DFT results

PBEsol + Landauer transport gives Mo at the Σ3(112)[1-10] symmetric tilt GB in fcc Rh (substituting for Rh, 2.83 solute atoms per nm²) (remark: the same calculation in r2SCAN missed its lab check on pure metals' clean boundaries; the solute hardly binds there; the solute's site lies off the boundary plane; may not be converged) a solute-induced increase in specific grain boundary resistance of 0.066 fΩ m², a resistance-area product of 0.451 fΩ m², an average electron reflection coefficient of 50.9 % and a conductance per area from the Landauer formula of 1.128 ×10¹⁵ S/m².
r2SCAN + Landauer transport predicts that Mo substituting for Sc at the Σ5 (310)[001] symmetric tilt grain boundary in L12 Al3Sc (0.95 solute atoms per nm²) (remark: this method missed its lab check on pure metals' clean boundaries; may not be converged) has a solute-induced increase in specific grain boundary resistance of 0.12 fΩ m², a resistance-area product of 1.91 fΩ m², an average electron reflection coefficient of 52.5 % and a conductance per area from the Landauer formula of 0.2748 ×10¹⁵ S/m².
PBEsol + Landauer transport predicts that Sc at the Σ3 CSL twist boundary on the (110) plane of bcc Mo (substituting for Mo, 1.19 solute atoms per nm²) (remark: the same calculation in r2SCAN missed its lab check on pure metals' clean boundaries; the solute hardly binds there; the solute's site lies off the boundary plane; the solute changed the boundary's structure; may not be converged) has a solute-induced increase in specific grain boundary resistance of 0.094 fΩ m², a resistance-area product of 0.835 fΩ m², an average electron reflection coefficient of 50.0 % and a conductance per area from the Landauer formula of 0.5986 ×10¹⁵ S/m².
PBEsol + spin-orbit coupling + Landauer transport predicts that the F-containing Σ = 17 (530)[001] symmetrical tilt boundary in BCC W (substituting for W, 3.42 solute atoms per nm²) (remark: the same calculation in r2SCAN missed its lab check on pure metals' clean boundaries; the solute changed the boundary's structure; may not be converged) has a solute-induced increase in specific grain boundary resistance of -0.080 fΩ m², a resistance-area product of 1.54 fΩ m², an average electron reflection coefficient of 54.7 % and a conductance per area from the Landauer formula of 0.3546 ×10¹⁵ S/m².